Calculated properties

Ca1 Se4 Te1 Zn4 [Imm2] (sheared by +4.5% between the [100] and [010] axes) was studied in GGA-PBEsol (remark: without LO-TO splitting), where its top optical phonon equals 273 cm⁻¹.